Nb2ZrTiO8 [Pm] / PBEsol / formation energy per atom -2.9 eV per atom
GePb$_{2}$ [I-4m2, no. 119] / r2SCAN (remark: doubtful: it includes the strain energy of another functional's geometry) / formation energy per atom 0.2 eV per atom
AlGaN$_{7}$Sc$_{4}$Y [Cm, no. 8] / SevenNet-0 (machine-learned potential) / formation energy per atom -1.5 eV per atom
Se$_{2}$SnTe$_{2}$Zr [Pm, no. 6] / PBE+D3(BJ) / formation energy per atom -0.6 eV per atom